HSE06 ΔSCF on r2SCAN+rVV10 geometries run on hydroxyl-covered monoclinic HfO2(-111) with OH densities of 2.3 nm⁻² (terminal) and 2.3 nm⁻² (bridging), surface Hf atom (bonded to 7 O; 1.6 Å below the adsorbate-free surface's top heavy atom) beside reacted SiMe3Cl (split into C3H9Si (on O) and Cl (on Hf)), adsorbed at a surface density of 0.76 × 10¹⁴ per cm² (remark: its lab check passed, but had no case like this; other products may be lower; less sure for a transition metal in a compound) finished: XPS chemical shift of Hf 4f7/2 from the substrate component = 0.23 eV